Computed values

When KMgCoH6 [P312] is calculated with DFT-r2SCAN, the n-type DOS effective mass is 4.0 mₑ, the N_C (300 K) is 2e+20 per cm³, the energy difference between the first and second conduction bands is 1.11 eV, the hole effective mass m_h* is 44 mₑ, the m_h* (DOS) is 36 mₑ and the hole effective density of states (Nv) at room temperature is 5.3e+21 per cm³.

We ran DFT-r2SCAN on Ag7Ca2 [Cmcm] and found that its small-sphere absorption in water over the 400–700 nm range is 44 μm²/μm³ and its small-sphere absorption in water over the 700–1350 nm range is 2.5 μm²/μm³.

When PdEuSb [Pnma] is calculated with DFT-r2SCAN, the V_zz(Eu) is -2.00 ×10²¹ V/m², the η_Q(Eu) is 0.91, the Eu quadrupolar coupling constant C_Q (absolute value) is 43.6 MHz, the highest zero-field quadrupole resonance frequency of the Eu nuclei is 11.7 MHz, the V_zz(Pd) is 3.71 ×10²¹ V/m² and the η_Q(Pd) is 0.40.

We ran DFT-r2SCAN on AlFeMnS4 [P4122] and found that its NN Mn–S separation is 2.34 Å, its NN Al–S separation is 2.41 Å and its NN Fe–S separation is 2.44 Å.

When NbTaScO6 [P42nm] is calculated with DFT-HSE06, the highest Nb on-site moment magnitude within atom-centered spheres is 0.46 μB.

When Sn4PdIr3Ca2 [P-4m2] is calculated with DFT-r2SCAN, the unscreened free-carrier plasma energy ħω_p is 3.71 eV, the minimum Drude plasma frequency over polarization directions is 2.52 eV, the lowest bulk plasmon energy is 12.83 eV, the quasi-static Q_LSPR (−ε_1/ε_2) at 633 nm is 0.73, the solar absorptance of an opaque sample is 37 % and the luminous transmittance T_lum for a 10 nm thin film is 39 %.

We ran r2SCAN+U on RhNiO2 [R-3m] and found that its ε_2 at 0.5 eV excluding the intraband (Drude) term is 20, its ε_2 at 0.75 eV excluding the intraband (Drude) term is 22, its ε_2 at 1 eV excluding the intraband (Drude) term is 29, its ε_2 at 1.25 eV excluding the intraband (Drude) term is 23, its ε_2 at 1.5 eV excluding the intraband (Drude) term is 12 and its ε_2 at 2 eV excluding the intraband (Drude) term is 6.5.

We ran DFT-HSE06 on MnBa2Si2O7 [P42/mnm] and found that its computed bandgap is 4.5 eV.

When C12H8Cl2FeN4 [P21/c] is calculated with r2SCAN+rVV10 shifted to the HSE06 gap, the n_∞ is 1.87, the high-frequency relative permittivity is 3.49, the refractive index at 589 nm is 2.05, the birefringence in the long-wavelength limit is 0.416, the birefringence at a wavelength of 589 nm is 0.712 and the lowest photon energy with direct absorption coefficient α_dir ≥ 1 μm⁻¹ is 2.30 eV.

We ran DFT-r2SCAN on Ru2CoHf3 [P4/mmm] and found that its Co spin moment magnitude (with SOC) is 1.49 μB and its total spin magnetic moment with spin-orbit coupling is 1.15 μB per formula unit.

When Rh2NiY3 [P-3m1] is calculated with DFT-r2SCAN, the average Y Bader charge is 1.58 e, the average Ni Bader charge is -1.22 e and the average Rh Bader charge is -1.76 e.

When PuCe2Sb2N2 [C2/m] is calculated with DFT-r2SCAN, the NN Pu–N separation is 2.26 Å, the NN Ce–N separation is 2.27 Å and the NN Pu–Sb separation is 3.08 Å.

When Nb3FeSe10 [Pm] is calculated with r2SCAN+rVV10, the DOS at the Fermi level is 0.29 per eV per atom.

When LaBa7 [Fm-3m] is calculated with DFT-r2SCAN, the net spin moment is 0.1 Bohr magnetons per atom.

When Ni2Ge [P21/m] is calculated with DFT-r2SCAN, the real dielectric function ε_1(633 nm) is -6.4 and the imaginary dielectric function ε_2(633 nm) is 20.

We ran DFT-r2SCAN on Zn2AuSrSi [Imm2] and found that its mean atomic volume is 20 Å³/atom.

When Pt3Pd2Eu [P6/mmm] is calculated with DFT-r2SCAN, the nearest-neighbour spacing d(Pt–Pt) is 2.68 Å, the NN Pd–Pt separation is 2.70 Å and the NN Eu–Pd separation is 3.09 Å.

When Ni2TlS3 [P-3m1] is calculated with DFT-r2SCAN, the DOS-weighted average of E − E_VBM over occupied S 3p states is -3.65 eV.

When C9H7N3 [P-1] is calculated with r2SCAN+rVV10, the m_h* (4° from a) is 3.4 mₑ, the hole effective mass m_h* at 13° from [001] is 10 mₑ and the hole effective mass m_h* at 13° from the b* axis is 17 mₑ.

When CeBaLiS3 [Cmcm] is calculated with DFT-HSE06, the computed bandgap is 2.5 eV.

When ZnCuSrBa [R3m] is calculated with r2SCAN+rVV10, the average Ba Bader charge is 0.84 e, the average Sr Bader charge is 0.85 e, the average Cu Bader charge is -0.95 e and the average Zn Bader charge is -0.74 e.

When BiHoLi3Sb [P3m1] is calculated with DFT-r2SCAN, the NN Li–Sb separation is 2.73 Å, the NN Li–Bi separation is 2.76 Å, the nearest-neighbour spacing d(Li–Li) is 2.84 Å and the NN Ho–Sb separation is 3.17 Å.

When Hg2BaO2Cl2 [P4/mbm] is calculated with DFT-r2SCAN, the heat of formation is -1.5 eV/atom.

When PdSc3C [Imma] is calculated with DFT-r2SCAN, the per-atom electron population of the occupied Sc(3d) states is 1.7, the occupied Sc 3d band center relative to the Fermi level is -2.00 eV, the per-atom electron population of the occupied Pd(4d) states is 9.3, the occupied Pd 4d band center relative to the Fermi level is -3.25 eV, the per-atom electron population of the occupied C(2p) states is 3.6 and the occupied C 2p band center relative to the Fermi level is -2.39 eV.

We ran r2SCAN+rVV10 on TbDyI6 [C2] (remark: 4f levels left out) and found that its distance to the convex hull is 3 meV atom⁻¹, its crystallographic density D_x is 5.29 g/cm3 and its SOC-corrected formation energy is -1.593 eV/atom.

When Ir2RuV3 [P4/mmm] is calculated with DFT-r2SCAN, the largest sphere-integrated spin magnetic moment is 0.70 μB.

We ran DFT-r2SCAN on Sb2P3O12 [R-3] and found that its 15 component of the elastic stiffness tensor in Voigt notation is 1.2 GPa.

We ran r2SCAN+U on TaCrYO6 [P-31c] and found that its NN Cr–O separation is 1.92 Å, its NN Ta–O separation is 1.98 Å and its NN Y–O separation is 2.29 Å.

We ran DFT-r2SCAN on Tb2Cu(SO4)2(TeO3)2 [P-1] and found that its magnitude of the Cu spin magnetic moment with spin-orbit coupling, excluding 4f moments is 0.68 μB.

We ran DFT-r2SCAN on La3Ir2Si4 [C2/m] and found that its DOS at E_F with SOC is 0.60 per eV per atom and its E_coh with spin-orbit coupling is 5.74 eV/atom.

We ran r2SCAN+rVV10 on NpSr2S4 [Pbam] and found that its Np spin moment magnitude (with SOC) is 2.77 μB and its total spin magnetic moment with spin-orbit coupling is 2.87 μB per formula unit.

We ran DFT-r2SCAN on Pt4Y3Ba8O18 [Pm-3m] and found that its DOS at E_F with SOC is 0.56 per eV per atom.